First-principles data

Calculations on Ag6ScAl5O12 [P-31m] with MACE-MPA-0 (machine-learned potential) (remark: without LO-TO splitting) yield a highest zone-center phonon frequency of 667 cm⁻¹.